First-principles data

PBEsol, fully quasi-harmonic predicts that CaPtAs (P6$_3$/mmc) has a mean linear thermal expansion coefficient at room temperature (full QHA, PBEsol) of 12.5 10⁻⁶/K. PBEsol, fully quasi-harmonic predicts that Y2PaCH4 (R3m) has a mean linear thermal expansion coefficient at room temperature (full QHA, PBEsol) of 6.3 10⁻⁶/K.